First-principles data

- WCl5 on Ir(111) precovered with 0.25 ML O in fcc sites, (2×2) cell, adsorbed as the whole molecule, 0.98 per square nanometre: rev-vdW-DF2 (remark: a bond of the surface opens) shortest bond from adsorbate W to surface O 1.78 Å
- In9 La11 Ni4 in Cmmm, No. 65, structure optimized with r2SCAN, axes chosen so that b > a > c: LAK + Boltzmann transport with a constant mean free path (remark: the same calculation in r2SCAN missed its lab check; the mean Hall coefficient's sign depends on the scattering that is assumed; may not be converged; so anisotropic that a polycrystal's value can lie far from the mean) ordinary RH (B ∥ a, B → 0, 295 K) -0.792 ×10⁻¹⁰ m³/C, ordinary RH (B ∥ b, B → 0, 295 K) -3.34 ×10⁻¹⁰ m³/C, low-field ordinary RH (295 K, H ∥ c) 18.4 ×10⁻¹⁰ m³/C, orientation-averaged normal Hall coefficient at 295 K (low field, negative for n-type conduction) 4.77 ×10⁻¹⁰ m³/C
- CH3⁻ formation through loss of neutral CH2 in DEA to gaseous C2H5, parent molecule: ethyl radical: ωB97M-V//ωB97X-D3(BJ) (remark: not checked against measurements) 0 K thermochemical limit for the reaction 4.23 eV
- free pair of neutral chromium and cesium atoms, lowest state found, impact parameter b = 0, vs. Ecm: scalar-relativistic MP2 (remark: not checked against measurements; less sure, as one determinant describes the pair poorly) distance of closest approach r0 at E = 1 eV 2.400 Å, distance of closest approach r0 at E = 3 eV 2.081 Å, distance of closest approach r0 at E = 30 eV 1.432 Å, distance of closest approach r0 at E = 300 eV 0.872 Å
- a-In-Zn-O (cation ratio In:Zn = 1:2), O vacancy (charge +1; the missing O was bonded to 4 Zn; nearest metals Zn at 1.9 Å, Zn at 1.9 Å, Zn at 2.0 Å, Zn at 2.4 Å and Zn at 3.4 Å): LAK on r2SCAN geometries (remark: not checked against measurements; a learned potential made the glass; it may ionize in a larger cell; this form is never the stable one in HSE06) square root of the second central moment of the full EPR spectrum due to In, Ga and H hyperfine interactions 13.6 mT, standard deviation of the full EPR spectrum due to In, Ga and H hyperfine splittings excluding the largest-contributing nucleus 11.9 mT, effective fraction of the ~160-atom cell over which the spin is delocalised (participation ratio) 0.103
- H-transfer step from adsorbed CH2NH to the Mo(321) surface, CH2NH* → CH2N* + H*: RPBE//rev-vdW-DF2 (remark: not checked against measurements) reaction energy with each species adsorbed separately -0.68 eV
- α-NbPd3: TASK (remark: not checked against measurements) product of bulk resistivity and electron mean free path for current along a, with constant mean free path 11.1 ×10⁻¹⁶ Ω m², ρ₀λ product along c (constant mean free path approximation) 20.7 ×10⁻¹⁶ Ω m², (ρ₀λ)_avg, average over transport directions, constant mean free path 13.2 ×10⁻¹⁶ Ω m²
- α-quartz SiO2(0001) with 9.7 F per nm², surface O atom (bonded to 2 Si; 1.8 Å below the surface's top heavy atom; one of 7 alike): r2SCAN on r2SCAN+rVV10 geometries Bader charge on O in the ground state -1.61 e, net Bader charge of the core-ionized oxygen atom, core-hole charge included -0.88 e